Calculated properties

Crystal	System	Functional	Remark	Harmonic frequency [cm⁻¹]	ω_harm (64-site cell, 1 k-point) [cm⁻¹]	ω_harm (defect H → D) [cm⁻¹]
diamond cubic silicon	defect pair of boron at a substitutional site and interstitial hydrogen (B_Si–H_i), charge 0, C3v symmetry, local vibrational mode: the highest of 3, an asymmetric B-H-Si stretch	r2SCAN	rough, as the stretch pulls hard on its neighbours	1996	1983	1425